First-principles data

crystal  system  functional  remark  E_seg^FS, substitutional solute from bulk MoSi2 to the MoSi2 fracture surface (negative = bound) [eV]
W_Mo substitutional defect at the coincidence-site interface of tetragonal-phase MoSi2(110) and Ti-terminated TiN(111)  area per solute 0.71 nm², supercell with 4:9 surface cells, rotation angle 0.1°, in-plane strains in TiN of 0.9% and 0.6%  r2SCAN  not checked against measurements; an idealized interface, with no sites tried inside the TiN; the conductor would break within itself first  0.00